First-principles data

VNbC2 [R-3m], (10-10) surface, 4.4 Å film
functional: PBE
D(E) averaged from about 0.2 eV below to about 0.2 eV above E_F: 0.534 states/eV per atom